alpha-quartz SiO₂, Cu in an interstitial position neighboring Al incorporated on the Si sublattice, charge +1, spin 1/2, about C1 symmetry, nucleus: O with 1 Si at 1.64 Å, 1 Al at 1.81 Å and 1 Cu at 1.86 Å, 1.86 Å from the atom with the most spin / HSE06 hybrid DFT / ¹⁷O principal hyperfine coupling constant (smallest in magnitude) -17.5 MHz / ¹⁷O HFC principal value Aii (second largest in magnitude) -17.6 MHz / largest-magnitude principal value of the ¹⁷O hyperfine tensor -59.6 MHz / core spin-polarisation contribution to A_iso(¹⁷O) 10.3 MHz
monoclinic HfO2 [P21/c], interstitial H next to interstitial N, charge +1, spin 1/2, about C1 symmetry, nucleus: O with 3 Hf at 2.05 to 2.16 Å, 2.4 Å from the atom with the most spin / HSE06 hybrid DFT (remark: this charge is never the stable one) / ¹⁷O principal hyperfine coupling constant (smallest in magnitude) -5.81 MHz / ¹⁷O HFC principal value Aii (second largest in magnitude) -6.05 MHz / largest-magnitude principal value of the ¹⁷O hyperfine tensor -55.1 MHz / core spin-polarisation contribution to A_iso(¹⁷O) 13.8 MHz